Calculations on tetragonal-phase (P4mm) BaTiO3(001) with RuO2-terminated SrRuO3(001) top and bottom contacts shorted together (25 cation planes thick, ending in BaO, cubic perovskite SrRuO3 strained to fit the film, abrupt single-domain model, planes counted from the interface that the polarization points away from) with r²SCAN+rVV10 (remark: not checked against measurements) yield a DOS at the Fermi level in cation layer 25 of 0.025 per eV per cation.